DFT results

Crystal  Symmetry  Case  Functional  Result
lanthanum cobalt oxide LaCoO3  Pnma, No. 62  -  constrained RPA (on PBEsol's bands without spin)  on-site Coulomb repulsion U in the frontier d bands from constrained RPA 3.3 eV; intra-atomic exchange parameter J_cRPA for the frontier d states 0.44 eV; U_cRPA/W for the frontier d states 0.78; energy needed to transfer an electron from one ion to another, normalized by its orbitals' broadening from hopping 1.37
cesium iron oxide CsFeO2  I-42d, No. 122  bands: r2scan  constrained RPA (on r2SCAN's bands without spin)  on-site Coulomb repulsion U in the frontier d bands from constrained RPA 5.2 eV; intra-atomic exchange parameter J_cRPA for the frontier d states 0.47 eV; U_cRPA/W for the frontier d states 1.46; energy needed to transfer an electron from one ion to another, normalized by its orbitals' broadening from hopping 2.71
vanadium tungsten oxide VWO5  P4/n, No. 85  -  constrained RPA (on PBEsol's bands without spin)  on-site Coulomb repulsion U in the frontier d bands from constrained RPA 2.5 eV; U_cRPA/W for the frontier d states 2.22; energy needed to transfer an electron from one ion to another, normalized by its orbitals' broadening from hopping 2.34
tetragonal spinel Cu2GeO4  -  -  constrained RPA (on PBEsol's bands without spin)  on-site Coulomb repulsion U in the frontier d bands from constrained RPA 2.4 eV; U_cRPA/W for the frontier d states 1.98; energy needed to transfer an electron from one ion to another, normalized by its orbitals' broadening from hopping 2.04
cesium molybdenum chloride Cs3Mo2Cl9  P-3m1, No. 164  bands: r2scan  constrained RPA (on r2SCAN's bands without spin)  on-site Coulomb repulsion U in the frontier d bands from constrained RPA 3.7 eV; intra-atomic exchange parameter J_cRPA for the frontier d states 0.31 eV; U_cRPA/W for the frontier d states 4.61; energy needed to transfer an electron from one ion to another, normalized by its orbitals' broadening from hopping 4.58
LiAgF3  Pnma  bands: r2scan  constrained RPA (on r2SCAN's bands without spin)  on-site Coulomb repulsion U in the frontier d bands from constrained RPA 4.1 eV; intra-atomic exchange parameter J_cRPA for the frontier d states 0.33 eV; U_cRPA/W for the frontier d states 2.10; energy needed to transfer an electron from one ion to another, normalized by its orbitals' broadening from hopping 2.80
cesium chromium iodide Cs2CrI4  Cmce, No. 64  -  constrained RPA (on PBEsol's bands without spin)  on-site Coulomb repulsion U in the frontier d bands from constrained RPA 3.3 eV; intra-atomic exchange parameter J_cRPA for the frontier d states 0.39 eV; U_cRPA/W for the frontier d states 1.47; energy needed to transfer an electron from one ion to another, normalized by its orbitals' broadening from hopping 1.28
lithium chromium oxide Li3CrO4  I-42m, No. 121  bands: r2scan  constrained RPA (on r2SCAN's bands without spin)  on-site Coulomb repulsion U in the frontier d bands from constrained RPA 4.6 eV; intra-atomic exchange parameter J_cRPA for the frontier d states 0.42 eV; U_cRPA/W for the frontier d states 12.19; energy needed to transfer an electron from one ion to another, normalized by its orbitals' broadening from hopping 10.19
VO2(M1)  P2_1/c, No. 14  -  constrained RPA (on PBEsol's bands without spin)  on-site Coulomb repulsion U in the frontier d bands from constrained RPA 2.8 eV; intra-atomic exchange parameter J_cRPA for the frontier d states 0.40 eV; U_cRPA/W for the frontier d states 1.07; energy needed to transfer an electron from one ion to another, normalized by its orbitals' broadening from hopping 1.21
Bi2CuO4  Pnnm  bands: r2scan  constrained RPA (on r2SCAN's bands without spin)  on-site Coulomb repulsion U in the frontier d bands from constrained RPA 2.6 eV; U_cRPA/W for the frontier d states 4.21; energy needed to transfer an electron from one ion to another, normalized by its orbitals' broadening from hopping 4.22
rubidium sodium nickel fluoride Rb2NaNiF6  I4/mmm, No. 139  -  constrained RPA (on PBEsol's bands without spin)  on-site Coulomb repulsion U in the frontier d bands from constrained RPA 6.1 eV; intra-atomic exchange parameter J_cRPA for the frontier d states 0.48 eV; U_cRPA/W for the frontier d states 3.39; energy needed to transfer an electron from one ion to another, normalized by its orbitals' broadening from hopping 16.25
potassium sodium iron fluoride KNa2FeF6  Fm-3m, No. 225  bands: r2scan  constrained RPA (on r2SCAN's bands without spin)  on-site Coulomb repulsion U in the frontier d bands from constrained RPA 7.2 eV; intra-atomic exchange parameter J_cRPA for the frontier d states 0.55 eV; U_cRPA/W for the frontier d states 2.71; energy needed to transfer an electron from one ion to another, normalized by its orbitals' broadening from hopping 46.94
Li3MnO4  Pmn21  bands: r2scan  constrained RPA (on r2SCAN's bands without spin)  on-site Coulomb repulsion U in the frontier d bands from constrained RPA 4.4 eV; intra-atomic exchange parameter J_cRPA for the frontier d states 0.40 eV; U_cRPA/W for the frontier d states 12.64; energy needed to transfer an electron from one ion to another, normalized by its orbitals' broadening from hopping 14.61
1T-VBr2  -  -  constrained RPA (on PBEsol's bands without spin)  on-site Coulomb repulsion U in the frontier d bands from constrained RPA 3.1 eV; intra-atomic exchange parameter J_cRPA for the frontier d states 0.39 eV; U_cRPA/W for the frontier d states 2.93; energy needed to transfer an electron from one ion to another, normalized by its orbitals' broadening from hopping 3.21
LiTiCl4  I-4m2  -  constrained RPA (on PBEsol's bands without spin)  on-site Coulomb repulsion U in the frontier d bands from constrained RPA 3.1 eV; intra-atomic exchange parameter J_cRPA for the frontier d states 0.37 eV; U_cRPA/W for the frontier d states 2.40; energy needed to transfer an electron from one ion to another, normalized by its orbitals' broadening from hopping 2.19
FrFeF3  C2/c  bands: r2scan  constrained RPA (on r2SCAN's bands without spin)  on-site Coulomb repulsion U in the frontier d bands from constrained RPA 7.7 eV; intra-atomic exchange parameter J_cRPA for the frontier d states 0.61 eV; U_cRPA/W for the frontier d states 2.33